DFT results

(100)-oriented tetragonal BaLaBi surface (I4/mmm), 9.9 Å thick
functional: DFT-r2SCAN
near-Fermi-level density of states (DOS, window half-width ≈ 0.2 eV): 1.155 states/eV per atom

monoclinic CaMg8Al4 (C2/m), neutral antisite aluminum on the magnesium sublattice (14-fold site), 26-site supercell, all Δμ = 0 relative to the elemental phases
functional: TM
remark: doubtful: it includes the strain energy of another functional's geometry
defect formation enthalpy ΔHf: 0.25 eV